Simulation summary

| crystal | space group | case | theory | result | observed |
|---|---|---|---|---|---|
| cubic LaPd4Y | F-43m | - | r2SCAN | crystallographic density D_x 9.33 g/cm³; ΔE vs. competing phases 96 meV/atom; cohesive energy 4.87 eV per atom; total density of states (TDOS) at E_F 0.26 per eV per atom | - |
| rhombohedral AsNiO4Rb | R-3 | - | r2SCAN+U | crystallographic density D_x 4.35 g/cm³; ΔE vs. competing phases -41 meV/atom | - |
| cubic PbPo | Fm-3m | - | r2SCAN+rVV10 | crystallographic density D_x 9.54 g/cm³; ΔE vs. competing phases -143 meV/atom; cohesive energy 3.11 eV per atom | density = 9.6 g/cm³ (halite) |
| monoclinic N5NaTa3 | C2/m | ISPIN = 1 | r2SCAN | crystallographic density D_x 9.96 g/cm³; cohesive energy 6.61 eV per atom; total density of states (TDOS) at E_F 0.14 per eV per atom | - |
| monoclinic F5ThTl | P21/c | - | r2SCAN | crystallographic density D_x 7.65 g/cm³; ΔE vs. competing phases -6 meV/atom; cohesive energy 5.52 eV per atom | - |
| Rh2O3(II)-type Fe2O3 | - | - | r2SCAN+U | crystallographic density D_x 5.38 g/cm³; ΔE vs. competing phases 58 meV/atom | Fe2O3 (hematite, R-3c): density = 5.26 g/cm³ (specific gravity) |
| orthorhombic O15SrV10 | Cmce | - | r2SCAN+U | crystallographic density D_x 5.00 g/cm³; ΔE vs. competing phases -17 meV/atom | - |
| trigonal Bi2La3Se | P-3m1 | - | r2SCAN+rVV10 | crystallographic density D_x 7.55 g/cm³; ΔE vs. competing phases 16 meV/atom; cohesive energy 5.03 eV per atom; total density of states (TDOS) at E_F 0.36 per eV per atom | - |
| SrTa8O14 | Pbam | - | r2SCAN | crystallographic density D_x 10.34 g/cm³; ΔE vs. competing phases -19 meV/atom; cohesive energy 7.41 eV per atom | - |
| tetragonal Ag2F6Ni | P42/mnm | - | r2SCAN | crystallographic density D_x 5.39 g/cm³; ΔE vs. competing phases 26 meV/atom; cohesive energy 3.35 eV per atom | - |
| Tb3AuO6 | P-1 | - | r2SCANh | crystallographic density D_x 9.38 g/cm³; ΔE vs. competing phases -19 meV/atom | - |
| TaZn2 | P63/mmc | - | r2SCAN | crystallographic density D_x 11.86 g/cm³; ΔE vs. competing phases -33 meV/atom; cohesive energy 3.79 eV per atom; total density of states (TDOS) at E_F 0.32 per eV per atom | - |
| rhombohedral O9Sc4Sr3 | R3 | - | r2SCAN | crystallographic density D_x 4.45 g/cm³; ΔE vs. competing phases 39 meV/atom; cohesive energy 6.47 eV per atom | - |
| Nb2As3 | C2/m | - | r2SCAN | crystallographic density D_x 7.02 g/cm³; ΔE vs. competing phases 168 meV/atom; cohesive energy 4.81 eV per atom; total density of states (TDOS) at E_F 0.45 per eV per atom | - |
| tetragonal Ca2CuLiN2 | P42/mnm | - | r2SCAN+rVV10 | crystallographic density D_x 3.28 g/cm³; ΔE vs. competing phases -38 meV/atom; cohesive energy 4.08 eV per atom | - |
| rhombohedral Bi2S2Te | R3m | - | r2SCAN+rVV10 | crystallographic density D_x 7.02 g/cm³; ΔE vs. competing phases 21 meV/atom; cohesive energy 3.10 eV per atom | - |
| bct In | - | - | r2SCAN | crystallographic density D_x 7.25 g/cm³; ΔE vs. competing phases 1 meV/atom; cohesive energy 2.40 eV per atom; total density of states (TDOS) at E_F 0.41 per eV per atom | density = 7.31 g/cm³ (distorted ccp), cohesive energy = 2.52 eV per atom (tetragonal) |
| monoclinic GeIn2N4Zn | Pc | - | r2SCAN | crystallographic density D_x 6.60 g/cm³; ΔE vs. competing phases 16 meV/atom; cohesive energy 3.86 eV per atom | - |
| cubic F6InK2Li | Fm-3m | - | r2SCAN | crystallographic density D_x 3.77 g/cm³; ΔE vs. competing phases -11 meV/atom; cohesive energy 4.13 eV per atom | - |
| scheelite-type O4VY | I41/a | - | r2SCAN | crystallographic density D_x 4.78 g/cm³; ΔE vs. competing phases 24 meV/atom; cohesive energy 6.63 eV per atom | O4VY (I41/amd): density = 4.22 g/cm³ (298 K) |
| tetragonal KLiTe | P4/nmm | - | r2SCAN | crystallographic density D_x 3.20 g/cm³; ΔE vs. competing phases -57 meV/atom; cohesive energy 2.83 eV per atom | - |
| cubic CuPd7 | Fm-3m | - | OFR2 | crystallographic density D_x 11.77 g/cm³; total density of states (TDOS) at E_F 1.77 per eV per atom | - |
| cubic NSc3Zn | Pm-3m | - | r2SCAN | crystallographic density D_x 4.21 g/cm³; ΔE vs. competing phases 11 meV/atom; cohesive energy 4.77 eV per atom; total density of states (TDOS) at E_F 0.23 per eV per atom | - |
| Bi3ScS6 | P21/m | - | r2SCAN | crystallographic density D_x 6.05 g/cm³; ΔE vs. competing phases 49 meV/atom; cohesive energy 3.68 eV per atom | - |